First-principles data

Fr6Te2SeS in P3 | PET-MAD-S 1.6 (machine-learned potential) (remark: doubtful) | energy relative to the composition-weighted average of Fr3TeSe and Fr3TeS in their P-6 forms: 10.24 meV per atom